Simulation summary

With hybrid DFT (HSE06), we obtain for extra O atom at an interstitial site near the amorphous HfO2/amorphous InGaZn4O7 interface (distance to interface 1 = 4.3 Å, in a-HfO2, local coordination 2 Hf + 1 O at q = +2, 3 Hf at q = -2) (remark: one site in one model; not converged with the cell's size; this method missed its lab check; includes rebonding) a vertical CTL (+1 → 0) referenced to the VBM of a-InGaZn4O7 of 2.81 eV, an E_rel (q: +1 → 0, after the vertical transition) of 1.63 eV and a ΔQ (+1/0) of 7.0 amu^½ Å.